Simulation summary

aqueous [Pt(CH2N5)(OH)(H2O)2], square planar, singlet, ligand bound by 1 ring N; ligand, in any protonation state: 5-aminotetrazolate by ωB97M-V/SMD//B3LYP-D4 with no outer waters → E_HOMO -8.640 eV, LUMO energy level (E_LUMO, potentially a diffuse state) 0.630 eV, continuum solvation free energy ΔG_solv -144.7 kJ mol⁻¹, electric dipole moment (μ) 14.58 D
aqueous [Co(NO3)2(H2O)4]⁺, octahedral, singlet, ligand bound by 2 O; ligand, in any protonation state: nitrate by ωB97M-V/SMD//B3LYP-D4 with no outer waters → E_HOMO -11.260 eV, LUMO energy level (E_LUMO, potentially a diffuse state) -1.318 eV, continuum solvation free energy ΔG_solv -416.5 kJ mol⁻¹, dipole moment μ about the centre of mass 18.98 D